First-principles data

hybrid DFT (HSE06) gives Zn on the Hf site in zircon-type HfSiO4 (μ_tot(q = +2) = 2 μB, μ_tot(q = +1) = 1 μB) (remark: the same atoms are lower as another defect) a mass-weighted displacement ΔQ between the charge states (+2/+1) of 2.91 amu^½ Å and a largest displacement of an atom between the charge states (+2/+1) of 0.21 Å.